Simulation summary

GeP (R3̄m), 2D slab, N = 4 layers by rVV10 -> work function 5.01 eV
Fe2PtPdNi2 (P4/mmm) by r²SCAN -> formation energy -0.09 eV/atom
HfTa₂Mn₃ (P4/mmm), (110) facet, d_slab = 6.5 Å by PBEsol -> density of states within about 0.2 eV of the Fermi level 1.022 states/eV per atom, spin polarisation near the Fermi level -45.45 %, largest spin moment on one atom 1.737 μB
Li3AlGa2O6 (Cm), (010) surface, 13.8 Å film by HSE12 -> electron affinity 3.48 eV
Mn₃Sb, thin film exposing the (111) face, thickness ≈ 9 Å, Ni substituted for the outermost Mn by PBEsol -> calculated band gap 0.00 eV
Rb₂ScInCl₆ (R3̄), neutral chlorine interstitial, 30-atom supercell by r2SCAN0 (remark: doubtful) -> calculated widest gap near the Fermi level 2.395 eV
SrInAlTe₄, thin film exposing the (100) face, thickness: approx. 12 Å, indexing: ordered cell, substitution: Se for outermost Te by PBEsol -> mean distance to the nearest neighbour 2.691 Å, height between the outermost atoms 10.74 Å, distance from a replaced site to the nearest atom of the rest of the film 2.400 Å
ordered Ta₀.₂Nb₀.₈N (Cm), oxygen dopant on a nitrogen site (site 4 of 5), 6.67% O-doped by optB88-vdW -> density of states within about 0.4 eV of the Fermi level 0.108 states/eV per atom
BaNb₇O₉ (P4/mmm), cadmium dopant on a niobium site (site 1 of 3), site fraction 1/14 by HSE06 -> substitution energy 3.09 eV
Y₃Au₂Ag₃ (P31m) by PBEsol -> density of states within about 0.4 eV of the Fermi level 0.644 states/eV per atom
Zr₄InC₂Se (P6̄m2), neutral indium-on-selenium antisite, 32-atom supercell, referenced to the pure elements by TM (remark: doubtful: it includes the strain energy of another functional's geometry) -> formation energy 3.83 eV
SrMg₂Bi₂ (P1̄), yttrium dopant on a strontium site, site fraction 1/5 by PBEsol -> substitution energy 1.40 eV
Ba₃ScBi₂O₉ (P3̄m1), neutral barium monovacancy (site 2 of 2), 30-atom supercell, referenced to the pure elements by HSE06 (remark: doubtful: it includes the strain energy of another functional's geometry) -> formation energy 7.19 eV
Pt4Ag (I4/m), (101) surface, 9.9 Å film by HISS+SOC -> density of states within about 0.2 eV of the Fermi level 0.639 states/eV per atom
MoTe₂, aluminum dopant on a molybdenum site in a sheet, site fraction 1/12 by r2SCAN+D3(BJ)-ATM -> substitution energy 2.12 eV
TaCrFe₂Ir₁₂ (Pmm2) by PET-OMat-S (machine-learned potential) (remark: not the ground state) -> shear modulus (Hill average) 170.1 GPa, Young's modulus (Hill average) 419.7 GPa, highest zone-centre vibration of the computed cell 223.5 cm⁻¹, energy of mixing from CrFeIr6 and TaFeIr6 in the Pmma structure 4.984 meV/atom, Poisson's ratio (Hill average) 0.233, longitudinal speed of sound in a polycrystal 5.040 km/s